crystal, symmetry, method, result
BiCsGeI6, P312, r2SCAN+rVV10 shifted to the HSE06 gap, lowest photon energy with direct absorption coefficient α_dir ≥ 1 μm⁻¹ 3.19 eV; calculated energy difference ΔE (absorption onset minus band gap) 0.06 eV; lowest photon energy with direct absorption coefficient α_dir ≥ 10 μm⁻¹ 3.26 eV; direct absorption coefficient at 589 nm 0.00 per μm; ideal PCE at 0.5 μm absorber thickness (direct transitions only) 2.9 %
V3Zn3N, Fd-3m, r2SCAN, atomic volume 11.9 Å^3/atom
ZnCoZrSc, F-43m, r2SCAN, reflectance (λ = 450 nm) 40 %; reflectance (λ = 550 nm) 46 %; reflectance (λ = 633 nm) 54 %; reflectance (λ = 650 nm) 55 %
SnTl2TeO6, P-31c, r2SCAN+rVV10, ⟨V_Bader⟩(Tl) 30.1 Å^3; ⟨V_Bader⟩(Sn) 10.2 Å^3; ⟨V_Bader⟩(Te) 8.7 Å^3; ⟨V_Bader⟩(O) 15.0 Å^3
CoZrHf, Fmmm, r2SCAN, ρ × λ (worst axis) 21.2 ×10⁻¹⁶ Ω m²
Ga2Rh3Sr, P6/mmm, r2SCAN, reflectance (λ = 450 nm) 52 %; reflectance (λ = 550 nm) 60 %; reflectance (λ = 633 nm) 58 %; reflectance (λ = 650 nm) 57 %
CdI2-type MgI2, P-3m1, HSE06, calculated bandgap energy 4.46 eV
SnBa2Te5, Pnma, r2SCAN+rVV10, elastic constant C11 59.2 GPa; elastic constant C12 16.6 GPa; elastic constant C13 16.4 GPa; elastic constant C22 71.4 GPa; elastic constant C23 15.9 GPa; elastic constant C33 47.6 GPa